PBEsol, harmonic predicts that Rb2PdF6 (Fm-3m, #225) has a lowest non-acoustic phonon frequency at Γ using the PBEsol functional (negative values denote imaginary modes) of 56 1/cm, an ω_max(Γ) (PBEsol, no NAC) of 592 1/cm, a lowest cell-doubling zone-boundary phonon frequency from PBEsol (imaginary frequencies given as negative) of 34 1/cm, a most negative phonon frequency (PBEsol, 0 if no imaginary modes) of 0 1/cm, a maximum lattice vibrational frequency at the PBEsol level of 620 1/cm and a mean vibrational frequency calculated with the PBEsol functional of 236 1/cm.
r²SCAN gives AgO (Pm-3m) a volumetric mass density of 7.81 g/cm^3, a cohesive energy of 2.77 eV atom⁻¹ and a density of states at the Fermi energy of 0.375 per eV per atom. In the lab, AgO (P21/c) shows a density of 7.44 g/cm³ (293 K).
r²SCAN predicts that CuCdSb (F-43m, #216) has a mean atomic volume of 21 Å^3/atom.
HSE gives Mg4Nb2O9 (P-3c1, #165) a static dielectric constant of 13. Measurements on Mg4Nb2O9 (P-3c1) find a static permittivity of 11 (ceramic, microwave frequency).
GGA-PBEsol predicts that LiMg2Pt2 (Immm, #71) has a net spin moment of 0.0 Bohr magnetons per atom.
derived from harmonic phonons (r2SCAN+U, with PBEsol+U's Born charges) gives cavoite (CaV3O7) a harmonic volumetric heat capacity at 298 K (r2SCAN+U) of 2.31 MJ/(m³·K).
r2SCAN with independent particles and HSE06's gap predicts that HgCl2 (Pnma) has a variation of the optical absorption onset with polarisation of 0.31 eV.
a learned potential, quasi-harmonic to first order, on a structure that the potential relaxed and DFT didn't gives Tl2Ba2O3 (I213) an α_L (directional avg., 300 K, ML potential) of 18.0 10⁻⁶/K, a thermodynamic Grüneisen parameter at 300 K computed with a machine-learned interatomic potential of 1.62, a MLIP-predicted isochoric thermal pressure coefficient at 300 K of 3.05 MPa/K, a linear thermal expansion coefficient along the a axis at 300 K from a machine-learning potential of 18.0 10⁻⁶/K, a b-axis CTE at 300 K (ML potential) of 18.0 10⁻⁶/K and a linear thermal expansion coefficient α_c at 300 K calculated with a machine learning interatomic potential of 18.0 10⁻⁶/K.
r2SCAN, of the electrons alone predicts that NbS2ICl (P-1, #2) has a birefringence δ of 0.497 and a refr. index of 2.374.
GGA-PBEsol gives LiIrAl2 (Fm-3m) a square-wire resistivity ρ (w = 8 nm, T = 300 K) of 21.4 μΩ·cm.
HSE predicts that AgLuS2 (I41md) has a calculated band gap of 1.9 eV.
HSE gives CaThAs2 (R-3m) a calculated band gap of 0.7 eV.
rVV10 predicts that Hg5O2 (P-1, #2) has a volumetric mass density of 11.62 g/cm^3 and a density of states at the Fermi energy of 0.04 per eV per atom.
r2SCAN+rVV10 predicts that CaAlSiH (P3m1, #156) has a principal component of the electric field gradient at the calcium nucleus of 1.09 10²¹ V/m², a calcium quadrupole asymmetry parameter of 0.00, a frequency of the highest ⁴³Ca NQR transition of 0.23 MHz and a quadrupole coupling constant C_Q of ⁴³Ca of 1.08 MHz.
r²SCAN predicts that Li2MgF4 (Cmmm) has an electronic dielectric constant of 1.89, a wavenumber of the softest optical phonon of 66 1/cm, a top of the phonon spectrum at Γ with the LO–TO correction applied of 635 1/cm and an inverse effective dielectric constant (1/ε_∞ − 1/ε_0) of 0.415.
HSE06 with spin-orbit coupling gives PbHgSeS (P3m1, #156) a difference between the minimum direct gap and the fundamental gap (HSE06+SOC) of 0.14 eV and a valley splitting Δ_v of the valence band edge at the HSE06 level of 84 meV.
r²SCAN predicts that MgIrBi (F-43m, #216) has a shear modulus of 31 GPa and a Young's modulus (Y) of 84 GPa.
r²SCAN gives As3P (R3m, #160) a net spin moment of 0.0 Bohr magnetons per atom.
a learned potential, which relaxed it where DFT didn't gives Y4Ir3 (R-3m, #166) a MLIP-relaxed volume of 22.10 Å^3/atom, a ML-potential formation energy at its own relaxed geometry of -0.794 eV atom⁻¹ and a MLIP hull distance at the MLIP-optimized geometry of 7 meV atom⁻¹.
r2SCAN, for one domain at 0 K predicts that AgI (F-43m) has an absolute c-axis piezoelectric strain coefficient d_33 of 0.0 pC/N.
r²SCAN gives Ca2PbO4 (Pbam) a hole effective mass in the heaviest direction of 4.638 m_e and a VB1–VB2 splitting at the VBM of 0.34 eV.
r2SCAN+rVV10 gives BaMo2As2 (Amm2, #38) a largest intraband plasma frequency of 2.17 eV and a plasma frequency anisotropy ω_p,max/ω_p,mid of 2.8.
LDA gives delta1-molybdenum mononitride a TD-DFT optical penetration depth δ_p at λ = 30.4 nm of 6.9 nm, a TD-DFT optical penetration depth δ_p at λ = 58.4 nm of 5.0 nm, a reflectance at a wavelength of 30.4 nm from time-dependent density functional theory of 2.91 % and a reflectance at a wavelength of 58.4 nm from time-dependent density functional theory of 25.5 %.
r²SCAN gives Mg2TaN3 (Imm2, #44) a mean atomic volume of 10 Å^3/atom.